First-principles data

compound, space group, theory, electron Frohlich coupling, electron polaron binding [meV], electron polaron mass [m_e], hole Frohlich coupling, hole polaron binding [meV], hole polaron mass [m_e]
orthorhombic ordered Sn₀.₇₅Ge₀.₂₅O₂, Immm, r²SCAN, 1.05, 78, 0.27, 2.70, 206, 2.6
rhombohedral Bi₆SnSe₁₀, R3̄m, r²SCAN+rVV10 and r²SCAN, 0.514, 9.3, 0.19, 0.723, 13, 0.42